DFT results

Formula  Space group  Functional  net magnetic moment μ [μB per atom]
In2MnGeTe5  P3m1  HSE03  0.55
RhNi4  R-3m  WC  0.66